Simulation summary

r²SCAN gives Ag1 Al2 Au1 O4 (P-6m2) (300 K) a grain-interior phonon thermal conductivity parallel to a at 100 nm grain size of 30 W/m-K, a κ_L along b in a single 100 nm grain of 30 W/m-K and a grain-interior phonon thermal conductivity parallel to c at 100 nm grain size of 10 W/m-K.
r²SCAN gives Al4 Cu1 In1 S8 (R3m) an rms displacement of Cu along c at 298 K of 0.111 Å, an rms displacement of Cu perpendicular to c at 298 K of 0.103 Å, an rms displacement of In along c at 298 K of 0.074 Å, an rms displacement of In perpendicular to c at 298 K of 0.097 Å, an rms displacement of Al along c at 298 K of 0.092 Å and an rms displacement of Al perpendicular to c at 298 K of 0.087 Å.
r²SCAN predicts that zinc silicate-V (Imma) has an rms vibrational amplitude of O in the a direction at 298 K of 0.072 Å, a b-axis RMS displacement of O at 298 K of 0.071 Å and an rms displacement of O along c at 298 K of 0.074 Å.
HSE06 + SOC gives hole transport in Cd1 Mg4 S5 (P3m1) a Seebeck coefficient (1e+18 cm⁻³ doping, 600 K) of 578 μV/K, a Seebeck coefficient (1e+19 cm⁻³ doping, 600 K) of 380 μV/K, a Seebeck coefficient (1e+20 cm⁻³ doping, 600 K) of 191 μV/K and a Seebeck coefficient (1e+21 cm⁻³ doping, 600 K) of 54 μV/K.